CaAu₅GaGe (Imm2) | r2SCAN+SOC (remark: doubtful: it includes the strain energy of another functional's geometry) | energy of mixing from CaAu5Ga2 and CaAu5Ge2 in the Immm structure -0.474 meV/atom